crystal & symmetry & system & method & VBM depth below vacuum [eV] \\
\hline
monoclinic CaGe$_2$O$_5$ & - & (10$\bar{1}$)-oriented surface, terminated by a half layer of GeO$_2$, with O beneath, from the bulk band edges & HSE06 & 7.98 \\
ZnB3O4(OH)3 & P21/c & (011) surface, ending in H (out of ZnH) over half a plane of H, O, Zn (out of ZnH) and BO2H, from the bulk band edges & r2SCAN & 7.02 \\
Cs$_2$GeSe$_3$ & C2/m, No. 12 & (20$\bar{1}$)-oriented surface, Cs-terminated, with Se beneath, from the bulk band edges & HSE06 & 4.72 \\
Ca2GaRuO6 & P21/c & (001) surface, ending in Ca2O2 over 2 O, from the bulk band edges & HSE06 & 4.80 \\
YAl3Cl12 & P3112 & (10-10) surface, ending in 2 Cl over 2 Al, 4 Cl, 2 Cl, Y (out of YCl2) and 4 Cl, from the bulk band edges & r²SCAN+rVV10 & 8.88 \\
AgLaOS & P4/nmm, No. 129 & (001)-oriented surface, terminated by a half layer of Ag, with S beneath, from the bulk band edges & HSE06 & 5.68 \\
C$_6$Cs$_2$N$_9$Na & P6$_3$/m, No. 176 & (11$\bar{2}$0)-oriented surface, N-terminated, with a half layer of C$_4$N$_4$, a half layer of C$_4$N$_4$, N and N beneath, from the bulk band edges & HSE06 & 7.35 \\
Cu$_2$In$_2$S$_3$Se & C2, No. 5 & (20$\bar{1}$)-oriented surface, S-terminated, with In beneath, from the bulk band edges & r2SCAN & 5.35 \\
As$_2$Mg & I4$_1$22, No. 98 & (100)-oriented surface, As-terminated, with 2 Mg beneath, from the bulk band edges & r2SCAN & 5.68 \\
AlO$_3$Sc perovskite & Pnma, No. 62 & (121)-oriented surface, O-terminated, with 2 O, O and O beneath, from the bulk band edges & r2SCAN & 7.62 \\
Ba$_5$P$_4$ & Pnma, No. 62 & (001)-oriented surface, terminated by 2 Ba, with 2 Ba and P beneath, from the bulk band edges & r²SCAN+rVV10 & 2.06 \\
wollastonite-2M (CaO$_3$Si) & - & (10$\bar{2}$)-oriented surface, terminated by O (out of Ca$_2$O), with 2 Ca (out of Ca$_2$O) and O beneath, from the bulk band edges & HSE06 & 6.84 \\
ClO$_3$RbU & P2$_1$/m, No. 11 & (100)-oriented surface, Rb-terminated, with O beneath, from the bulk band edges & r2SCAN & 5.82 \\
perovskite CaHfO$_3$ & - & (100)-oriented surface, terminated by 2 O, with CaO beneath, from the bulk band edges & HSE06 & 7.49 \\
ClO$_4$Sb$_3$ & P2/c, No. 13 & (210)-oriented surface, SbOCl-terminated, with Sb beneath, from the bulk band edges & r2SCAN & 6.24 \\
Ba$_6$Nb$_4$O$_{18}$Sn & R$\bar{3}$m, No. 166 & (10$\bar{1}$7)-oriented surface, BaO-terminated, with O, BaO, BaO and Ba beneath, from the bulk band edges & HSE06 & 5.30 \\